Computed values

Task: estimate the r2SCAN result for a (100)-oriented surface of Cu2ZrS3 (C2/m, monoclinic) (9.1 Å film).
Answer: calculated minimum direct energy gap 1.196 eV